Crystal & Case & Theory & Remark & Shortest bond length Al-N [Å] & Longest bond length Al-N [Å] & Bond length Al-N (to the adsorbate) [Å] \\
\hline
pristine AlN(10-10) & surface Al atom (bonded to 3 N, and to N of the adsorbate; level with the adsorbate-free surface's top heavy atom; one of 3 alike) beside the adsorbed product of the step Ti(NMe2)4 → Ti(NMe2)3* + NMe2*, coverage 1.08 per nm² & r2SCAN+rVV10 & the product may have lower forms & 1.86 & 1.90 & 1.91 \\